Simulation summary

DFT-r2SCAN run on La2Sn2O7 in Fd-3m, K substituting for La, 1 in 8 finished: lattice constant a = 10.76 Å, mean distance from the doped site to its 8 nearest neighbours = 2.720 Å, change in volume per atom = 0.878 %
DFT-r2SCAN run on TiV7 in R-3m finished: lattice constant a = 8.536 Å, lattice constant c = 10.42 Å